First-principles data

[DFT-r2SCAN] near-interface Ga vacancy in a pseudomorphic Al0.5Ga0.5N/GaN(0001) heterostructure, 3.6 Å into the GaN from interface 1 (Ga-face (0001) GaN against Al0.5Ga0.5N), site bonded to 4 N (remark: one site in one model; a broken-symmetry spin state; the same calculation in HSE06 missed its lab check): effective U for charge state 0 = 0.88 eV